First-principles data

compound	system	method	remark	classical hole-capture energy barrier from the crossing of the configuration-coordinate curves, initial charge 0 [eV]	Marcus barrier for hole capture in charge state 0 [eV]
m-hafnium oxide	C at an interstitial site, total magnetic moment 1 μB for q = +1 and 0 μB for q = 0	DFT-r2SCAN	the host also self-traps holes; such barriers missed their lab check, and real ones can be far lower	0.55	0.36